Formula & Symmetry & Case & Method & Result & measured \\
\hline
fluorite strontium fluoride & No. 225 & - & DFT-LDA & lattice parameter a 5.676 Å & a = 5.8 Å (300 K) \\
GaAlBi2 & P-4m2 & Sn substituting for Ga, 1 in 8 & DFT (PBEsol) & lattice parameter a 4.515 Å; c 6.374 Å; mean dopant–neighbour distance over the 4 closest atoms 2.923 Å; volume change per atom 1.557 % & - \\
rock-salt HfC & Fm-3m & Zr substituting for Hf, 1 in 16 & DFT (PBE) & lattice parameter a 4.651 Å; mean dopant–neighbour distance over the 6 closest atoms 2.338 Å; volume change per atom 0.255 % & - \\
rutile titanium dioxide & - & In$_{Ti}$, 1/8 substitution & DFT (PBEsol) & lattice parameter a 4.641 Å; c 2.988 Å; mean dopant–neighbour distance over the 6 closest atoms 2.128 Å; volume change per atom 3.597 % & - \\
CoFeCr$_{2}$O$_{6}$ & No. 146 & - & DFT (PBEsol) & lattice parameter a 4.898 Å; c 13.46 Å; theoretical density 5.607 g/cm3; mean NN distance 1.917 Å; average distance d$_{avg}$ from Cr to the 6 nearest atoms 1.946 Å & - \\
CdZnO2 & - & (11-20) film, about 8 Å thick (on the ordered crystal's own axes) & DFT (PBEsol) & lattice parameter a 5.637 Å; unit cell dimension b 5.853 Å; mean NN distance 1.983 Å; distance between the outermost atomic planes 7.171 Å & - \\
Al$_{2}$GaInN$_{4}$ & No. 111 & - & DFT (PBEsol) & lattice parameter a 4.562 Å; c 4.546 Å & - \\
ordered Si$_{0.5}$Sn$_{0.5}$ & No. 160 & Ga$_{Si}$ (site 5 of 5), dopant: Ga, 20% & DFT (PBE) & lattice parameter a 4.214 Å; c 54.59 Å; mean dopant–neighbour distance over the 4 closest atoms 2.638 Å; volume change per atom 0.836 % & - \\
ordered CdSe$_{0.25}$Te$_{0.75}$ & No. 6 & Ga$_{Cd}$ (site 2 of 4), 1/16 substitution & r2SCAN meta-GGA & lattice parameter a 7.436 Å; unit cell dimension b 4.577 Å; c 7.880 Å; mean dopant–neighbour distance over the 4 closest atoms 2.704 Å; volume change per atom -0.168 % & - \\
TiNbCo4 & F-43m & - & DFT (PBEsol) & lattice parameter a 6.590 Å & - \\
WSSe & No. 8 & - & r²SCAN+D3(BJ) & lattice parameter a 12.89 Å; unit cell dimension b 3.236 Å; c 5.590 Å; theoretical density 8.459 g/cm3; mean NN distance 2.443 Å; conventional-cell β 96.89 deg & - \\
PbSi4C5 & I-4 & N substituting for C (4-fold site), 5% N & r2SCAN meta-GGA & lattice parameter a 7.126 Å; c 4.534 Å; mean dopant–neighbour distance over the 4 closest atoms 1.955 Å; volume change per atom -0.390 % & - \\
Ti$_{3}$WSe$_{5}$Te$_{3}$ & No. 156 & - & rVV10 & lattice parameter a 3.564 Å; c 26.55 Å; theoretical density 6.284 g/cm3; mean NN distance 2.667 Å; average distance d$_{avg}$ from Te to the 3 nearest atoms 2.781 Å & - \\
InHg & No. 166 & Pb$_{In}$, 1/16 substitution & DFT (PBE) & lattice parameter a 3.567 Å; c 14.77 Å; mean dopant–neighbour distance over the 6 closest atoms 3.265 Å; volume change per atom 0.341 % & - \\
Ti$_{2}$NCl & No. 187 & C$_{N}$, 1/9 substitution & DFT (PBE) & lattice parameter a 3.004 Å; c 6.443 Å; mean dopant–neighbour distance over the 6 closest atoms 2.185 Å; volume change per atom 0.548 % & - \\
MgSiO$_{3}$ (magnesium metasilicate) & No. 12 & - & DFT (PBE) & lattice parameter a 12.80 Å; unit cell dimension b 2.920 Å; c 5.638 Å; theoretical density 3.211 g/cm3; mean NN distance 1.711 Å; conventional-cell β 100.0 deg & MgSiO3 (enstatite, Pbca): density = 3.19 g/cm³ (initial density before shock) \\